## BaPtAgSb$_{2}$ in P4/nmm
r2SCAN+rVV10 results
partial DOS of Ba 5d states at E$_{F}$ per eV and Ba atom: 0.20
partial DOS of Pt 5d states at E$_{F}$ per eV and Pt atom: 0.25
partial DOS of Ag 4d states at E$_{F}$ per eV and Ag atom: 0.062
partial DOS of Sb 5s states at E$_{F}$ per eV and Sb atom: 0.025
partial DOS of Sb 5p states at E$_{F}$ per eV and Sb atom: 0.38

## Hf$_{4}$MnSb$_{2}$ in I4/mcm
r2SCAN results
nearest-neighbour Mn–Mn distance: 2.63 Å
minimum hafnium–manganese bond distance d$_{min}$: 2.69 Å
minimum hafnium–antimony bond distance d$_{min}$: 2.98 Å

## V$_{2}$NiPd$_{9}$ in P4/mmm
r2SCAN results
largest sphere-integrated spin magnetic moment: 1.65 μB

## LiHgCl$_{3}$ in Cmc2$_{1}$
r2SCAN+rVV10 shifted to the HSE06 gap results
photon energy at which the direct absorption coefficient reaches 1 μm⁻¹: 3.53 eV
calculated optical absorption onset relative to E$_{g}$: 0.30 eV
photon energy at which the direct absorption coefficient reaches 10 μm⁻¹: 4.35 eV
direct absorption coefficient at 589 nm: 0.00 per μm
theoretical maximum power conversion efficiency of a 0.5 μm thick solar cell from direct absorption: 1.2 %

## W4Al17 in C2/c
r2SCAN results
density of states at the Fermi level: 0.23 per eV per atom

## Mg$_{2}$Pt$_{3}$Si$_{5}$ in Cmc2$_{1}$
r2SCAN results
density of states at the Fermi level: 0.23 per eV per atom

## Sc$_{6}$SbAs$_{5}$ in C2/m
HSE06 results
calculated energy gap including spin-orbit interaction: 0.00 eV

## C$_{16}$H$_{12}$O$_{4}$Sn in P$\bar{4}$2$_{1}$c
r2SCAN+rVV10 results
5s orbital population per Sn atom (occupied states): 1.0
occupied Sn 5s band centre relative to the VBM: -7.88 eV
5p orbital population per Sn atom (occupied states): 1.7
occupied Sn 5p band centre relative to the VBM: -3.13 eV
1s orbital population per H atom (occupied states): 0.7
occupied H 1s band centre relative to the VBM: -6.25 eV

## WRh$_{2}$Ir in Ama2
r2SCAN results
5d orbital population per W atom (occupied states): 4.8
centroid of the occupied W 5d PDOS (E$_{F}$ = 0): -3.74 eV
4d orbital population per Rh atom (occupied states): 8.2
centroid of the occupied Rh 4d PDOS (E$_{F}$ = 0): -3.55 eV
5d orbital population per Ir atom (occupied states): 7.8
centroid of the occupied Ir 5d PDOS (E$_{F}$ = 0): -4.03 eV

## Sc2CrRh5B2 in P4/mbm
r2SCAN results
2p orbital population per B atom (occupied states): 2.5
centroid of the occupied B 2p PDOS (E$_{F}$ = 0): -4.52 eV

## MnPdPt4As in P4/mmm
r2SCAN results
bare conduction-electron plasma energy E$_{p}$: 5.19 eV
lowest bare plasma energy over all polarisations: 5.14 eV
first (lowest) plasmon energy: 21.38 eV
localised surface plasmon Q factor (−ε$_{1}$/ε$_{2}$) for 633 nm light: 0.13
percentage of solar radiation absorbed by an opaque slab: 38 %
luminous transmittance T$_{lum}$ for a 10 nm thin film: 16 %

## Rb$_{3}$TbSb$_{2}$Te$_{6}$ in C2/m
r2SCAN+rVV10 shifted to the HSE06 gap results
refractive index extrapolated to infinite wavelength: 3.15
high-frequency dielectric constant ε$_{∞}$: 9.91
RI at 589 nm: 5.25
static electronic birefringence: 0.456
589 nm birefringence: 2.628
photon energy at which the direct absorption coefficient reaches 1 μm⁻¹: 2.05 eV

## Ba3La4O9 in R3
r2SCAN results
stiffness matrix element C$_{15}$: 1.3 GPa

## Na$_{3}$PaSn$_{2}$Te$_{6}$ in C2/m
r2SCAN+rVV10 results
hole mass along the a-axis: 0.36 m0
hole mass along the b-axis: 0.51 m0
hole effective mass perpendicular to the ab plane: 2.8 m0

## C$_{12}$H$_{8}$Cl$_{2}$N$_{4}$Pd in P2$_{1}$/c
r2SCAN+rVV10 results
electron effective mass m$_{e}$* at 5° from c: 2.6 m0
m$_{e}$* at 5° from the (100) plane normal: 4.9 m0

## Ag2VF8 in C2/m
r2SCAN results
average silver spin moment with its induced spin polarisation included: 0.50 μB

## Ni$_{7}$AsP$_{2}$ in I4/mmm
r2SCAN results
400–700 nm absorption cross section per volume of a sphere in water in the small-particle limit: 20 μm²/μm³
700–1350 nm absorption cross section per volume of a sphere in water in the small-particle limit: 5.5 μm²/μm³

## CaFeO$_{3}$ in Imma
r2SCAN+U results
⟨q$_{Bader}$⟩(Ca): 1.62 e
⟨q$_{Bader}$⟩(Fe): 1.98 e
⟨q$_{Bader}$⟩(O): -1.20 e

## Y$_{3}$Rh$_{4}$In in R$\bar{3}$m
r2SCAN results
ΔH$_{f}$: -0.8 eV per atom

## TiNi$_{2}$Ir in P4/mmm
r2SCAN results
plasma frequency: 3.83 eV
root mean square (RMS) electron velocity on the Fermi surface: 3.71 ×10⁵ m/s
bulk resistivity × electron mean free path: 14.4 ×10⁻¹⁶ Ω m²
ω$_{p}$,min: 3.57 eV
ħω_p (max): 4.31 eV
resistivity scaling figure of merit ρλ for the best axis: 11.2 ×10⁻¹⁶ Ω m²

## RbAuGeSe$_{3}$ in C2/m
r2SCAN+rVV10 results
energy above hull (E$_{hull}$): 14 meV per atom
cohesive energy (E$_{coh}$): 3.41 eV per atom
density: 5.39 g/cm^3
ΔE$_{f}$ with SOC: -0.601 eV per atom

## Ir$_{2}$TiAl in I4/mmm
r2SCAN results
partial DOS of Ir 5d states at E$_{F}$ per eV and Ir atom: 0.19
partial DOS of Ti 3d states at E$_{F}$ per eV and Ti atom: 0.30
partial DOS of Al 3p states at E$_{F}$ per eV and Al atom: 0.11

## TaV2B4 in Immm
r2SCAN results
imaginary dielectric function ε$_{2}$ (interband only) at 3 eV: 14
imaginary dielectric function ε$_{2}$ (interband only) at 5 eV: 11

## Zr$_{2}$CoPd in C2/m
r2SCAN results
remark: metallic, and in good metals electrons carry most of the heat
ratio of bulk to shear moduli (K/G): 3.48
longitudinal speed of sound: 4.84 km s⁻¹
sound velocity v$_{T}$ (shear mode): 2.20 km s⁻¹
average speed of sound: 2.48 km s⁻¹
Debye temperature θ$_{D}$: 284 K
minimum lattice thermal conductivity: 0.76 W/m-K